Calculated properties

HSE06+D3 run on CuTeSeCl (P21/c), nanosheet, 3 layers thick finished: E_vac − E_VBM = 6.06 eV
r²SCAN run on Cu2Al (I41/amd), (001) surface, 11.1 Å film finished: mean nearest-neighbour distance = 2.551 Å, film thickness measured between the outermost atomic centers = 9.207 Å, minimum interatomic distance = 2.540 Å
GGA-PBEsol run on Ba-Zn compound BaZn5 (Cmcm), Cd atom occupying a Zn lattice site (CdZn) (site 2 of 3), 1 in every 20 substituted finished: D(E) averaged from about 0.4 eV below to about 0.4 eV above EF = 0.399 states/eV per atom
GGA-PBEsol run on Ti-Mo compound TiMo (Pmmn), (001) surface, t_film = 8.9 Å finished: D(E) averaged from about 0.2 eV below to about 0.2 eV above EF = 1.584 states/eV per atom